- Mn4Fe3Ni in Fmm2: GGA-PBEsol avg. distance from Ni to its 12 NNs 2.428 Å
- orthorhombic Li2Cu3Ni3 in Fmmm: r²SCAN avg. distance from Ni to its 12 NNs 2.492 Å
- monoclinic Co4Ni2Pt3 in C2/m: r²SCAN avg. distance from Ni to its 12 NNs 2.595 Å, avg. distance from Co to its 12 NNs 2.591 Å